Computed values

DFT (PBEsol) gives orthorhombic Hf₂Ti₂Mn₃Ir (Pmmm, orthorhombic) a mixing enthalpy with respect to Pmmm Hf₄Mn₃Ir and Pmmm Ti₄Mn₃Ir of 43.68 meV/atom, a νH of 0.311, a longitudinal sound velocity vl (polycrystalline) of 5.120 km s⁻¹, a polycrystalline transverse sound velocity of 2.680 km s⁻¹ and a ΘD (elastic) of 366.2 K.